Formula	Case	Method	Remark	Result
hydroxylated m-HfO₂(1̄11) (2.3 terminal OH nm⁻², 2.3 bridging OH nm⁻²)	reaction O-H* + MoCl5 → O-MoCl4* + HCl (first ligand exchange), slab model with a 1.31 nm² lateral cell	transition-state theory on RPBE//r2SCAN+rVV10	r2SCAN+rVV10 missed its lab check on barriers; a higher saddle may lie on the way; a lower path may exist; other bonds change too	log10 of the rate constant of crossing the barrier in s⁻¹ (from the adsorbed state, 100 °C) -1.0; log10 of the rate constant of crossing the barrier in s⁻¹ (from the adsorbed state, 200 °C) 2.1; log10 of the rate constant of crossing the barrier in s⁻¹ (from the adsorbed state, 300 °C) 4.1; log10 of the rate constant of crossing the barrier in s⁻¹ (from the adsorbed state, 400 °C) 5.5
α-cristobalite SiO₂(101) surface with 4.9 single silanol groups per nm²	band of the scissor of CH2 bonded to two C (mixed with the bend of CH bonded to two C and Ir; C-C stretch of CH bonded to two C and Ir; 3 modes per cell) at the reacting site after the step O-H* + Ir(MeCp)(chd) → O-Ir(chd)* + MeCpH (chd = 1,3-cyclohexadiene), computational cell 1.6 nm² in area	r2SCAN+rVV10	not checked against measurements; the product may have lower forms	infrared intensity (per cell, field normal to the surface) 2.6 km/mol